Simulation summary

In$_{5}$P$_{3}$S$_{3}$ (Pmm2)
functional: r2SCAN and r2SCAN+rVV10
index of refraction for a-polarized light: 2.720
refractive index n$_{b}$ (E ∥ b): 2.664
index of refraction for c-polarized light: 2.678

BaPdTeO$_{6}$ (P312)
functional: r²SCAN
ordinary refractive index: 2.235
index of refraction for c-polarized light: 1.808

InNbTeO$_{5}$(TeO$_{3}$) (Pca2$_{1}$)
functional: r²SCAN
index of refraction for a-polarized light: 2.245
refractive index n$_{b}$ (E ∥ b): 2.134
index of refraction for c-polarized light: 2.231

Sr$_{3}$Mo$_{2}$N$_{6}$ (Imm2)
functional: r²SCAN
index of refraction for a-polarized light: 2.830
refractive index n$_{b}$ (E ∥ b): 2.306
index of refraction for c-polarized light: 2.421